DFT results

double perovskite LiLa2MoO6, kelvin: 600 by PBEsol+DMFT on the frontier bands at 600 K, paramagnetic -> PM-phase gap of the frontier-band model within DMFT 2.1 eV, long-lived local moment from DMFT on the frontier bands 1 μB, instantaneous on-site magnetic moment along a single axis from dynamical mean-field theory applied to the frontier bands 1 μB
CrTi2O6 (C2/m), bands: r2scan, kelvin: 600 by r²SCAN+DMFT on the frontier bands at 600 K, paramagnetic -> PM-phase gap of the frontier-band model within DMFT 1.2 eV, long-lived local moment from DMFT on the frontier bands 2 μB, instantaneous on-site magnetic moment along a single axis from dynamical mean-field theory applied to the frontier bands 2 μB